r²SCAN+rVV10 predicts that the (010) surface plane of zirconium niobium nickel phosphide ZrNbNiP [P2_1/m, monoclinic] (slab thickness = 5.3 Å) has a surface energy of 2.63 J/m².
r²SCAN+D3(BJ)+SOC gives the (100) surface plane of intermetallic Ca3Mg2In3 [Immm, orthorhombic] (slab thickness = 11.7 Å) a work function of 3.55 eV.